hybrid DFT (HSE06) predicts that Mn2OF3 [C2/m, monoclinic] has a calculated bandgap of 0.1 eV.